First-principles data

Task: estimate the AM05 result for cubic Y2PdAg (Fm-3m) (lattice fixed to that of Sc2PdAg).
Answer: density of electronic states g(E) within roughly 0.2 eV on either side of the Fermi level 0.748 states/eV per atom and average band velocity magnitude at EF 4.826 10⁵ m/s

Task: estimate the r²SCAN result for monoclinic Ta16AgAu (C2/m).
Answer: average volume per atom 18 Å³/atom